According to DFT-r2SCAN, a germanium vacancy near the interface of SiO2 with the (001) surface of relaxed Si0.25Ge0.75 (at a depth of 4.7 Å in the Si0.25Ge0.75 from interface 2, with 3 Ge + 1 Si as nearest neighbors) (remark: one site in one model; one charge is only metastable; a nearby site is lower; a lower state of another sort isn't counted; includes a wider rearrangement of the stack; the carrier is trapped on other atoms nearby; the same calculation in HSE06 missed its lab check) has a (+1/0) charge transition level above the VBM of Si0.25Ge0.75 of -0.43 eV.